Calculated properties

According to HSEsol, NiPdAu₂Sb₈ [No. 139] has a calculated band gap of 0.00 eV.
According to WC, La₂NbAsO₈ [No. 119] has a calculated band gap of 3.99 eV.
According to WC, Sc₂AlIn [No. 225] has a calculated band gap of 0.00 eV.
At the DFT-HSE06 level, Pb₃Sn₂S₄Se [No. 160] (+1.6% biaxial strain in the (0001) plane, other dimensions held) shows a calculated band gap of 0.50 eV.
At the M06 level, Li3PSe4 [Pmn21] shows a calculated band gap of 3.74 eV.
At the TASK level, KAuTe₂ [No. 127] (on the lattice of KAuSe2) shows a calculated band gap of 0.63 eV.
At the DFT-r2SCAN level, Sr4Ga2Al [R-3m] shows a calculated band gap of 0.00 eV.
According to PBE0, Ge5C3 [I-42m] (on the lattice of Si5C3) has a calculated band gap of 1.59 eV.